Calculated properties

Compound  Space group  System  Method  Remark  Result
orthorhombic perovskite ZrPbO3  Pbam  barium-on-zirconium substitution  HSE  this charge state isn't settled  distance from the Ba atom to its nearest neighbour, O (charge +4) 2.51 Å; displacement of the Ba atom from the lattice site (charge +4) 0.38 Å; distance from the Ba atom to its nearest neighbour, O (charge +2) 2.51 Å; displacement of the Ba atom from the lattice site (charge +2) 0.41 Å; distance from the Ba atom to its nearest neighbour, O (charge 0) 2.49 Å; displacement of the Ba atom from the lattice site (charge 0) 0.43 Å
Cu2O  Pn-3m  barium-on-copper substitution  HSE  -  distance from the Ba atom to its nearest neighbour, O (charge +1) 2.46 Å; displacement of the Ba atom from the lattice site (charge +1) 0.72 Å